Simulation summary

YCo2NiGa4 [R-3m] | HISS | calculated Eg 0.00 eV
Ti2V6Zr [C2/m], at 15 GPa | DFT (LDA) | calculated Eg 0.00 eV
C10H6B2F4N4 [C2/m] | HISS | calculated Eg 5.32 eV
CuMgRhZn [Pmmm] | TPSS | calculated Eg 0.00 eV
CH4N2Se [Pmc21] | rMGGAC | calculated Eg 3.69 eV
BaInGaO4 [Imma] | DFT-HSE06 | calculated Eg 2.95 eV
Ba2Mg4PbSn3 [P-4m2], on the lattice of Ba2Mg4GaSn3 | DFT-r2SCAN | calculated Eg 0.00 eV
Zn5Hg2Se7 [R3m] | DFT-r2SCAN | calculated Eg 0.49 eV
Ga2Y [I41/amd] | r2SCAN+SOC | calculated Eg 0.00 eV [experiment: Ga2Y (C32, P6/mmm): band gap = 0 eV (a metal, no gap)]
GaIn4PSb4 [R3m] | DFT-HSE06 | calculated Eg 0.00 eV
AgCdCuSiTe4 [I-4], +1.6% biaxial strain in the (001) plane, other dimensions held | DFT (LDA) | calculated Eg 0.16 eV
LuNbO4 [I41/amd] | DFT-HSE06 | calculated Eg 5.65 eV
AsIn2PS6 [Pmmm] | PBEsol+SOC | calculated Eg 1.02 eV
AlNi12Sb3 [P4/mmm], on the lattice of Ni12AlAs3 | HSEsol | calculated Eg 0.00 eV
GeS2 (germanium(IV) sulfide) [Pa-3] | r2SCAN+D3(BJ) | calculated Eg 0.00 eV [experiment: GeS2 (phase not stated): band gap = 3.4 eV]
B4Nb3 [Immm], +2% biaxial strain in the (100) plane, other dimensions held | DFT-HSE06 | calculated Eg 0.00 eV [experiment: unstrained B4Nb3 (Immm): band gap = 0 eV (metallic, no gap)]
ordered Mo3Sn0.5Si0.5 [P4/mmm] | DFT-r2SCAN | calculated Eg 0.00 eV
Cl2INa [P63/mmc] | SOGGA11 | calculated Eg 2.12 eV
MoSe4Zr [Cm] | optB88-vdW | calculated Eg 0.00 eV
AgBaN [C2/c] | PBE0 | calculated Eg 1.83 eV
In5Ga3P4As4 [Cm], +1.5% biaxial strain in the (010) plane | mTASK | calculated Eg 1.06 eV
LiSr2AuO4 [P4/mmm], -2% biaxial strain in the (001) plane | HSEsol | calculated Eg 2.67 eV
Cs2MnF6 [P-3m1] | DFT-HSE06 | calculated Eg 5.41 eV
PdNiGe [P4/nmm] | DFT-PBEsol | calculated Eg 0.00 eV